Simulation summary

ordered Sr2Mg0.5Zn0.5 (001) (space group P4/mmm), Sr-terminated, with Zn beneath by r2SCAN => E_vac − E_F 2.77 eV
L10 NiCu (001), Cu-terminated, with Ni beneath by r2SCAN => E_vac − E_F 4.67 eV
Ba9Sn3N2 (space group P-3m1), (10-10) surface, ending in half a plane of BaSn over 2 Ba by r2SCAN => E_vac − E_F 2.48 eV
BaAuSn3 (space group I4mm), (001) surface, ending in Ba over Sn by r2SCAN => E_vac − E_F 2.02 eV
Mg3Ti2Al18 (111) (space group Fd-3m), Mg-terminated, with 3 Al beneath by r2SCAN => E_vac − E_F 4.23 eV
SrCaZnIn (111) (space group F-43m), Ca-terminated, with In beneath by r2SCAN => E_vac − E_F 2.74 eV
CaLaIr2Ga (101) (space group Imm2), terminated by a half layer of Ga, with Ca beneath by r2SCAN => E_vac − E_F 2.92 eV
RhPtIn4 (100) (space group P4/mmm), RhIn2-terminated, with PtIn2 beneath by r2SCAN => E_vac − E_F 4.40 eV
Sr2NiPt3Al4 (101) (space group P-4m2), terminated by a half layer of Sr, with NiAl beneath by r2SCAN => E_vac − E_F 2.52 eV
SrIrIn4 (100) (space group Pmma), terminated by a half layer of In, with In and SrIrIn beneath by r2SCAN => E_vac − E_F 4.05 eV
CrFe2Rh (101) (space group I4/mmm), Fe-terminated, with Rh beneath by r2SCAN => E_vac − E_F 4.18 eV
MnFe4B2P (110) (space group I4/mcm), terminated by a half layer of Fe, with Mn2P2 beneath by r2SCAN => E_vac − E_F 4.24 eV
BiMnSnO6 (space group P42nm), (110) surface, ending in O over O, O and Bi2Mn2Sn2O6 by r2SCAN => E_vac − E_F 6.17 eV
Hf2RhAl3 (0001) (space group R-3m), Hf-terminated, with Rh beneath by r2SCAN => E_vac − E_F 3.91 eV
TiGe2 (10-10) (space group P6222), terminated by a half layer of Ge, with Ge beneath by r2SCAN => E_vac − E_F 4.54 eV
Cu8O7 (100) (space group Cm), O-terminated, with O and 4 Cu beneath by r2SCAN => E_vac − E_F 5.96 eV
Hg (0001) (space group P6/mmm), terminated by a half layer of Hg, with 2 Hg beneath by r2SCAN => E_vac − E_F 4.23 eV; vs measured: Hg (solid): work function 4.49 eV (bulk, stated for liquid or solid)
Hg2CdSe3 (001) (space group Cc), terminated by 3 Se, with Hg2Cd beneath by r2SCAN+rVV10 => E_vac − E_F 6.63 eV
Y2Ni2In (001) (space group Cmmm), Ni2In-terminated, with 2 Y beneath by r2SCAN => E_vac − E_F 4.37 eV
SrFe2OS2 (021) (space group Pmmn), S-terminated, with FeO, S and Fe beneath by r2SCAN => E_vac − E_F 3.90 eV
CaBe13 (110) (space group Fm-3c), CaBe-terminated, with Be beneath by r2SCAN => E_vac − E_F 3.17 eV
chalcopyrite BeSnAs2 (101) (space group I-42d), As-terminated, with Sn beneath by r2SCAN => E_vac − E_F 4.65 eV
MnCr2Se6 (20-1) (space group C2/m), terminated by 3 Se, with MnCr2 beneath by r2SCAN+rVV10 => E_vac − E_F 5.96 eV
2H-AgNiO2 (10-10) (space group P63/mmc), AgO2-terminated, with 2 Ni beneath by r2SCAN => E_vac − E_F 5.42 eV